First-principles data

Formula; Case; Theory; Mean bond length ⟨r⟩ of the stretching bonds [angstrom]
Q³ α-cristobalite SiO2(101) surface (4.9 SiOH nm⁻²); "band of the Si-O stretch of OH bonded to Si (mixed with the motion of the slab's own bonds; the higher in wavenumber of 2 such; one mode per cell) at the reacting site before the step Al-O-H* + HfCl4 → Al-O-HfCl3* + HCl (earlier: AlMe3 monomer binds at O-H and loses Me as CH4, then H2O replaces the grafted group's Me with OH, releasing CH4 (twice)), 1.6 nm² surface cell"; rev-vdW-DF2; 1.628